## Ti2Pd3Ag [P4mm], Cd substitutional on Ag, 1 in every 4 substituted
TM results
near-Fermi-level density of states (DOS, window half-width ≈ 0.4 eV): 0.547 states/eV per atom

## Hf4SnC2Se [P-6m2]
MS0 results
near-Fermi-level density of states (DOS, window half-width ≈ 0.4 eV): 0.283 states/eV per atom

## Mg2Co3Ga [P6_3/mmc]
DFT-PBEsol results
near-Fermi-level density of states (DOS, window half-width ≈ 0.4 eV): 0.900 states/eV per atom
electron spin polarization in an energy window around EF: -52.00 %
Voigt–Reuss–Hill shear modulus: 62.46 GPa
Young's modulus (Voigt–Reuss–Hill average): 160.9 GPa
elastic stiffness coefficient c11: 224.8 GPa
elastic stiffness coefficient c12: 96.25 GPa

## Ta12GeSe23 [P31m]
r2SCAN+D3(BJ)-ATM+SOC results
near-Fermi-level density of states (DOS, window half-width ≈ 0.4 eV): 0.600 states/eV per atom

## B1 americium phosphide, neutral P-on-Am antisite defect, 32 atoms/cell
DFT-r2SCAN results
near-Fermi-level density of states (DOS, window half-width ≈ 0.4 eV): 1.796 states/eV per atom
electron spin polarization in an energy window around EF: 96.34 %
net μ_spin per cell: 90 μ_B
maximum site-projected spin moment: 5.990 μ_B

## Mo2Se3Te [P-1]
HSE06+D3(BJ) results
near-Fermi-level density of states (DOS, window half-width ≈ 0.4 eV): 0.183 states/eV per atom

## Cu3PtZn [C2/c]
r2SCAN-L results
near-Fermi-level density of states (DOS, window half-width ≈ 0.4 eV): 0.321 states/eV per atom

## Pt5PdCo6 [Immm]
DFT-r2SCAN results
remark: doubtful: the cells may be in different spin or electronic states, so their differences needn't come from the stated change
near-Fermi-level density of states (DOS, window half-width ≈ 0.4 eV): 0.830 states/eV per atom

## TiNbCN [P-6m2]
r2SCAN+SOC results
near-Fermi-level density of states (DOS, window half-width ≈ 0.4 eV): 0.477 states/eV per atom

## Y5Sc3C2N2S4 [Cm]
r2SCAN+D3(BJ) results
near-Fermi-level density of states (DOS, window half-width ≈ 0.4 eV): 0.239 states/eV per atom
ΔE_mix vs. P2/m Y4CNS2 and P2/m Sc4CNS2: 34.41 meV atom⁻¹

## ruthenium diboride (RuB2) [Pmmn], Mg substitutional on Ru, 1 in every 8 substituted
DFT-PBEsol results
near-Fermi-level density of states (DOS, window half-width ≈ 0.4 eV): 0.260 states/eV per atom

## Mg2La3Ga9 [C2/m], neutral Mg-on-Ga antisite defect (3-fold site), 28 atoms/cell
TM results
near-Fermi-level density of states (DOS, window half-width ≈ 0.4 eV): 0.390 states/eV per atom

## Zr2TaNbGe2 [Immm]
MS-PBEl results
near-Fermi-level density of states (DOS, window half-width ≈ 0.4 eV): 0.506 states/eV per atom

## Mo6IrCu [Pm-3]
DFT-HSE06 results
near-Fermi-level density of states (DOS, window half-width ≈ 0.4 eV): 0.829 states/eV per atom

## NbMo [Pm-3m]
DFT-r2SCAN results
near-Fermi-level density of states (DOS, window half-width ≈ 0.4 eV): 0.661 states/eV per atom

## Ca2Mg3Ga [R-3m]
DFT (LDA) results
near-Fermi-level density of states (DOS, window half-width ≈ 0.4 eV): 0.605 states/eV per atom